DFT results

crystal  case  method  remark  result
clean (100) surface of germanium with p(2×2) ordering of buckled dimers  surface Ge atom (bonded to 3 Ge, and to B of the adsorbate; 0.3 Å below the adsorbate-free surface's top heavy atom) beside reacted B2H6 (rearranged), θ = 0.78 nm⁻²  r2SCAN ΔSCF on r2SCAN+rVV10 geometries  its lab check passed, but had no case like this; a 3p hole stands in for the 3d one; other products may be lower  Ge 3d5/2 BE (vs. E_vac of the adsorbate-free surface, one-point calibration to experiment) 33.59 eV; EB(Ge 3d5/2) − EB(substrate Ge 3d5/2) -0.21 eV; initial-state component of the Ge 3d5/2 binding energy shift with respect to the substrate line -0.32 eV; final-state component of the Ge 3d5/2 CLS (referenced to the substrate line) 0.11 eV
Si0.5Ge0.5(100)-(2×1), with one Cl on each dimer atom  -  HSE06 ΔSCF on r2SCAN+rVV10 geometries  one random arrangement of the alloy; a 3p hole stands in for the 3d one  germanium 3d5/2 ionisation energy (interior line, approx. 6 Å below the surface, relative to vacuum, calibrated against a single measured line) 35.11 eV